Computed values

Within LDA, Li3PSe3S (Cm) is found to have a mean nearest-neighbour distance of S of 2.046 angstrom and a mean nearest-neighbour distance of Se of 2.206 angstrom. SnSi2S2O4 (P1) was studied in GGA-PBEsol, where its mean nearest-neighbour distance of S equals 2.142 angstrom. Within GGA-PBEsol, Tl3VSe2S2 (Fmm2) is found to have a mean nearest-neighbour distance of S of 2.136 angstrom. Within r2SCAN+D3(BJ), YTaSe3S3 (Pm) is found to have a mean nearest-neighbour distance of S of 2.392 angstrom and a mean nearest-neighbour distance of Se of 2.343 angstrom.